Calculated properties

When an In atom (bonded to 5 O at 2.05 to 2.22 Å) (the higher in coupling of 2 such) in amorphous InGaZnO4 of low density (5.53 g/cm³) (defect-free, quenched sample 1) is calculated with HSE06 on r2SCAN geometries (remark: such values missed their lab check, which had only other elements; a learned potential made the glass), the ¹¹⁵In quadrupolar coupling constant C_Q is 172 MHz.